Q: What does r2SCAN molecular dynamics give for the recoil ejection of GeCl3 from the surface of clean Ge(100)-p(2×2) buckled-dimer surface after addition of 9.4 Cl atoms per nm² (kick along the outward normal to the group GeCl3 as a whole, which has 1 Ge-Ge bond to the surface and whose Ge lies 1.39 Å below the highest atom, 1.28 nm² cell at 0 K, one trajectory after a recoil of 2.729 eV) (remark: may be off, as the trajectory didn't conserve energy well)?
A: The PE gain (t = 34.08 fs) is 0.48 eV, the PE gain (t = 69.81 fs) is 1.06 eV, the PE gain (t = 114.46 fs) is 1.67 eV, the PE gain (t = 185.91 fs) is 2.15 eV and the PE gain (t = 315.41 fs) is 2.26 eV.

Task: estimate the r2SCAN molecular dynamics result for one impact of a neutral 50 eV Ne atom on bare Si(100) p(2x2) slab with tilted dimers (incident along the normal, on a line that passes 1.79 Å from Si at the top and 0.84 Å from Si 1.4 Å below the top, slab at 0 K, depths below the host's highest atom, negative above it) (remark: one trajectory, not a mean).
Answer: PE gain (t = 17.9 fs) 14.59 eV, PE gain (t = 19.4 fs) 13.83 eV, PE gain (t = 47.3 fs) 14.44 eV, PE gain (t = 101.3 fs) 34.43 eV, PE gain (t = 299.3 fs) 28.05 eV and PE gain (t = 542.3 fs) 20.61 eV

Task: estimate the r2SCAN molecular dynamics result for the recoil ejection of Mo from the surface of Mo(110)(2×1)-O at half-monolayer coverage, threefold-hollow sites (kick along the outward normal to the Mo atom, which has 10 Mo-Mo and 2 Mo-O bonds to the surface and lies 1.12 Å below the highest atom, 1.12 nm² cell at 0 K, one trajectory after a recoil of 11.75 eV).
Answer: PE gain (t = 10.6 fs) 1.36 eV, PE gain (t = 23.12 fs) 2.62 eV, PE gain (t = 36.78 fs) 4.30 eV, PE gain (t = 49.12 fs) 5.30 eV, PE gain (t = 65.78 fs) 6.01 eV and PE gain (t = 83.78 fs) 7.45 eV

Task: estimate the r2SCAN molecular dynamics result for the recoil ejection of HfF from the surface of (-111) facet of monoclinic HfO2, bare before replacement of O by 2 F at 1.5 nm⁻² (kick along the outward normal to the group HfF as a whole with ligands that it shared with its neighbours, which has 6 Hf-O and 1 F-Hf bonds to the surface and whose Hf lies 1.93 Å below the highest atom, 1.31 nm² cell at 0 K, one trajectory after a recoil of 25.41 eV).
Answer: PE gain (t = 10.3 fs) 1.66 eV, PE gain (t = 21.68 fs) 3.72 eV, PE gain (t = 33.74 fs) 5.38 eV, PE gain (t = 46.84 fs) 7.41 eV, PE gain (t = 59.18 fs) 8.29 eV and PE gain (t = 73.9 fs) 9.29 eV

Q: What does r2SCAN molecular dynamics give for one impact of a neutral 5 eV H atom on Ru(0001) without adsorbates (incident along the normal, on a line that passes 0.77 Å from Ru at the top and 1.30 Å from Ru 2.0 Å below the top, slab at 0 K, depths below the host's highest atom, negative above it) (remark: one trajectory, not a mean; leaves out the loss to the electrons, which may be larger)?
A: The PE gain (t = 0.3 fs) is -0.47 eV, the PE gain (t = 2.1 fs) is -1.69 eV, the PE gain (t = 3.8 fs) is -2.57 eV, the PE gain (t = 6 fs) is 2.08 eV, the PE gain (t = 8.1 fs) is -2.20 eV and the PE gain (t = 9.8 fs) is -1.57 eV.

Task: estimate the r2SCAN molecular dynamics result for the recoil ejection of Ga(OH) from the surface of GaAs(110) with every top-layer Ga capped by one OH group and every top-layer As capped by one H (kick along the outward normal to the group Ga(OH) as a whole, which has 3 Ga-As bonds to the surface and whose Ga lies 1.94 Å below the highest atom, 1.35 nm² cell at 0 K, one trajectory after a recoil of 6.641 eV) (remark: may be off, as the trajectory didn't conserve energy well).
Answer: PE gain (t = 167.8 fs) 5.15 eV and PE gain (t = 232.3 fs) 5.27 eV